{"formula": "Pd2AsTe3Se3", "sg": "R3, no. 146", "case": "wavelength: 633, thickness: 10", "xc": "DFT-r2SCAN", "CIE 1976 colour parameter b*": 3, "C*": 4, "solar absorptance of a flat surface [%]": 23, "visible light transmission (VLT) at 10 nm film thickness [%]": 16, "bandwidth of hyperbolic dispersion [eV]": 0.00, "polarization-dependent reflectance difference (633 nm) [points]": 3}
{"formula": "MgTiPt2", "sg": "Fm-3m, no. 225", "case": "wavelength: 633, thickness: 10", "xc": "DFT-PBEsol", "CIE 1976 colour parameter b*": 8, "C*": 8, "solar absorptance of a flat surface [%]": 40, "visible light transmission (VLT) at 10 nm film thickness [%]": 32, "bandwidth of hyperbolic dispersion [eV]": 0.00, "polarization-dependent reflectance difference (633 nm) [points]": 0}
{"formula": "Mg2ZnGa2", "sg": "Fdd2, no. 43", "case": "wavelength: 250, thickness: 10", "xc": "DFT-PBEsol", "CIE 1976 colour parameter b*": 0.00, "C*": 0.00, "solar absorptance of a flat surface [%]": 16, "visible light transmission (VLT) at 10 nm film thickness [%]": 14, "bandwidth of hyperbolic dispersion [eV]": 0.00, "polarization-dependent reflectance difference (250 nm) [points]": 11}
{"formula": "cubic perovskite BaNbO3", "case": "wavelength: 633, thickness: 10", "xc": "DFT-PBEsol", "CIE 1976 colour parameter b*": 11, "C*": 58, "solar absorptance of a flat surface [%]": 41, "visible light transmission (VLT) at 10 nm film thickness [%]": 95, "bandwidth of hyperbolic dispersion [eV]": 0.00, "polarization-dependent reflectance difference (633 nm) [points]": 0}